{"compound": "CuCaP2(001) slab", "space_group": "Cmcm, No. 63", "system": "12.8 Å film", "method": "hybrid DFT (HSE06)", "remark": "doubtful: the cells may differ in a second way, such as a distortion that only some of them made, so their differences needn't come from the stated change", "density of states within about 0.2 eV of the Fermi level [states/eV per atom]": 0.126}